At the r²SCAN with HSE06 band edges level, a Ba-on-Sb antisite (Ba_Sb) in BaSbO2Cl in Cmcm (in the growth that favours it most) (remark: further charges may be stable) shows a defect formation energy at the valence band maximum (q = 0) of 1.61 eV and a defect formation energy at the valence band maximum (q = -1) of 2.92 eV.
At the r²SCAN with HSE06 band edges level, an O self-interstitial (O_i) in Bi2O6Se in Ccce (in equilibrium with the phases into which the crystal would decompose) (remark: further charges may be stable) shows a defect formation energy at the valence band maximum (q = +2) of 0.21 eV and a defect formation energy at the valence band maximum (q = +1) of 0.79 eV.